gas-phase reaction HfCp(OiPr)3 → HfCp(OiPr)2 + OiPr
functional: a collision-limit estimate on r²SCAN-D4//PBE0-D3(BJ)
remark: not checked against measurements
log10(k∞,max/s⁻¹) at 200 °C: -29.5
log10(k∞,max/s⁻¹) at 300 °C: -20.8
log10(k∞,max/s⁻¹) at 400 °C: -14.6

gas-phase reaction RhCl3 → RhCl2 + Cl
functional: a collision-limit estimate on ωB97M-V//PBE0-D3(BJ)
remark: not checked against measurements; unsure, as CCSD(T) disagrees; a ground state's spin is unsure
log10(k∞,max/s⁻¹) at 200 °C: -4.8
log10(k∞,max/s⁻¹) at 300 °C: -1.1
log10(k∞,max/s⁻¹) at 400 °C: 1.4

the gas-phase reaction PtI4 → PtI3 + I
functional: a collision-limit estimate on PBE0-D3(BJ)
remark: not checked against measurements; a species has a lower, rearranged form
log10(k∞,max/s⁻¹) at 200 °C: 0.9
log10(k∞,max/s⁻¹) at 300 °C: 3.7
log10(k∞,max/s⁻¹) at 400 °C: 5.7

gas-phase reaction ZnH(OMe) → ZnH + OMe
functional: a collision-limit estimate on CCSD(T)//PBE0-D3(BJ)
remark: not checked against measurements
log10(k∞,max/s⁻¹) at 200 °C: -24.6
log10(k∞,max/s⁻¹) at 300 °C: -17.3
log10(k∞,max/s⁻¹) at 400 °C: -12.1

gas-phase reaction SeCl(NCO) → SeCl + NCO
functional: a collision-limit estimate on r²SCAN-D4//PBE0-D3(BJ)
remark: not checked against measurements
log10(k∞,max/s⁻¹) at 200 °C: -9.2
log10(k∞,max/s⁻¹) at 300 °C: -4.6
log10(k∞,max/s⁻¹) at 400 °C: -1.4

gas-phase reaction ReI2 → ReI + I
functional: a collision-limit estimate on PBE0-D3(BJ)
remark: not checked against measurements; a ground state's spin is unsure
log10(k∞,max/s⁻¹) at 200 °C: -19.7
log10(k∞,max/s⁻¹) at 300 °C: -13.3
log10(k∞,max/s⁻¹) at 400 °C: -8.8

the gas-phase reaction MoF2Cl3 → MoF2Cl2 + Cl
functional: a collision-limit estimate on CCSD(T)//PBE0-D3(BJ)
remark: not checked against measurements
log10(k∞,max/s⁻¹) at 200 °C: -6.3
log10(k∞,max/s⁻¹) at 300 °C: -2.2
log10(k∞,max/s⁻¹) at 400 °C: 0.7

the gas-phase reaction [SnBr2]2 → 2 SnBr2
functional: a collision-limit estimate on ωB97M(2)//PBE0-D3(BJ)
remark: not checked against measurements
log10(k∞,max/s⁻¹) at 200 °C: 7.0
log10(k∞,max/s⁻¹) at 300 °C: 9.1
log10(k∞,max/s⁻¹) at 400 °C: 10.6

gas-phase reaction ZrF4(py) → ZrF4 + pyridine, py: pyridine
functional: a collision-limit estimate on ωB97M(2)//PBE0-D3(BJ)
remark: not checked against measurements
log10(k∞,max/s⁻¹) at 200 °C: 6.1
log10(k∞,max/s⁻¹) at 300 °C: 8.1
log10(k∞,max/s⁻¹) at 400 °C: 9.5

gas-phase reaction COF2 → CF2 + O
functional: a collision-limit estimate on ωB97M(2)//PBE0-D3(BJ)
remark: not checked against measurements
log10(k∞,max/s⁻¹) at 200 °C: -55.2
log10(k∞,max/s⁻¹) at 300 °C: -42.5
log10(k∞,max/s⁻¹) at 400 °C: -33.6

gas-phase reaction SnCl3(NMe2) → SnCl3 + NMe2
functional: a collision-limit estimate on ωB97M-V//PBE0-D3(BJ)
remark: not checked against measurements
log10(k∞,max/s⁻¹) at 200 °C: -7.3
log10(k∞,max/s⁻¹) at 300 °C: -2.6
log10(k∞,max/s⁻¹) at 400 °C: 0.7

gas-phase reaction GeI → Ge + I
functional: a collision-limit estimate on ωB97M(2)//PBE0-D3(BJ)
remark: not checked against measurements; spin-orbit coupling is treated only roughly
log10(k∞,max/s⁻¹) at 200 °C: -15.5
log10(k∞,max/s⁻¹) at 300 °C: -10.3
log10(k∞,max/s⁻¹) at 400 °C: -6.6

gas-phase reaction VCl3I → VCl3 + I
functional: a collision-limit estimate on PBE0-D3(BJ)
remark: not checked against measurements
log10(k∞,max/s⁻¹) at 200 °C: -1.0
log10(k∞,max/s⁻¹) at 300 °C: 2.1
log10(k∞,max/s⁻¹) at 400 °C: 4.2

gas-phase reaction ZnCl(Me-amd) → Zn(Me-amd) + Cl, Me-amd: N,N'-dimethylacetamidinato
functional: a collision-limit estimate on r²SCAN-D4//PBE0-D3(BJ)
remark: not checked against measurements
log10(k∞,max/s⁻¹) at 200 °C: -32.7
log10(k∞,max/s⁻¹) at 300 °C: -24.0
log10(k∞,max/s⁻¹) at 400 °C: -17.9

the gas-phase reaction WCl5(OH2) → WCl5 + H2O
functional: a collision-limit estimate on ωB97M-V//PBE0-D3(BJ)
remark: not checked against measurements; spin-orbit coupling is treated only roughly
log10(k∞,max/s⁻¹) at 200 °C: 9.5
log10(k∞,max/s⁻¹) at 300 °C: 10.7
log10(k∞,max/s⁻¹) at 400 °C: 11.5

gas-phase reaction Hf(CH2SiMe3)(NMe2)3 → Hf(NMe2)3 + CH2SiMe3
functional: a collision-limit estimate on ωB97M-V//PBE0-D3(BJ)
remark: not checked against measurements
log10(k∞,max/s⁻¹) at 200 °C: -18.5
log10(k∞,max/s⁻¹) at 300 °C: -11.6
log10(k∞,max/s⁻¹) at 400 °C: -6.8